Calculated properties

| Crystal | System | Method | Remark | C_Q(¹⁷O) [MHz] | EFG asymmetry parameter η |
|---|---|---|---|---|---|
| InGaZnO₄ (amorphous, quench rate = 270 K/ps) | O atom (bonded to 1 In and 2 Ga; 3.86 Å from the defect) at an O vacancy (charge +2; the missing O was bonded to 1 In and 2 Ga; nearest metals Ga at 2.1 Å, In at 2.2 Å, Ga at 2.4 Å, Zn at 3.0 Å and Ga at 3.0 Å) | DFT (r2SCAN) | such values missed their lab check; a learned potential made the glass; includes a lasting rearrangement of the glass | 4.80 | 0.29 |